First-principles data

Crystal, Symmetry, Case, observed, Theory, Remark, Enthalpy of formation [eV per atom]
SrHfO3 (strontium hafnate), Imma, -, "SrHfO3 (monoclinic): formation enthalpy -1783.6 kJ/mol, or -3.6972 eV/atom (298 K)", MS2, doubtful: it includes the strain energy of another functional's geometry, -3.55
HfTaC2, P4/mmm, -, -, r²SCAN+rVV10, doubtful: it includes the strain energy of another functional's geometry, -0.98
ScAlO3 (scandium aluminate), R3c, -, -, revPBE, -, -3.03
Sn2SiGe3, P3m1, -, -, PBEsol, -, 0.07
L12 LaPd3, -, -, -, PBE, doubtful: it includes the strain energy of another functional's geometry, -0.75
TiMoS4, Cm, "nanosheet, 1-layer", -, LDA, doubtful: it includes the strain energy of another functional's geometry, -1.09
WRuO4, Cmmm, -, -, PW91, doubtful: it includes the strain energy of another functional's geometry, -1.60
In6N5P, P3m1, -, -, PBE, -, 0.10
Rb4ClF3, Pm-3m, -, -, PBE+D3, -, -2.69
Bi4Sb4S6Te5Se, Pm, -, -, PET-OMat-S+D3(BJ) (machine-learned potential), -, -0.25
ordered GaSe0.5S0.5, P-3m1, -, -, LDA, -, -0.63
ordered Sc0.5In0.5N, Pmmn, -, -, PET-MAD-S 1.6 (machine-learned potential), -, -1.07
TiMo5, P4/mmm, -, -, MACE-MPA-0 (machine-learned potential), -, -0.09
LiAg3Br4, C2/m, -, -, PBE, -, -0.68
MgSnO2, P21/m, -, -, PBE, -, -1.83
Ba3SiO5, I4/mcm, -, -, SevenNet-l3i5 (machine-learned potential), -, -2.87
In2GaAlSb2As2, Pmm2, -, -, PBEsol, -, -0.15
W2SSe2Te, Cm, -, -, r²SCAN+D3(BJ), -, -0.55
Cs2CdCl3F, I4mm, -, -, SevenNet-l3i5 (machine-learned potential), -, -1.86
NaBiTi2O6 (sodium bismuth titanate), R3, -, -, PBEsol, -, -2.53
Sr3P4, Fdd2, -, -, PET-OMat-S (machine-learned potential), -, -0.97
SrCdSi3, I4mm, -, -, PBEsol, -, -0.19
WTiO4, Pmmm, -, -, PBEsol, -, -2.49
WMo3Te6S2, Pm, -, -, rev-vdW-DF2, -, -0.38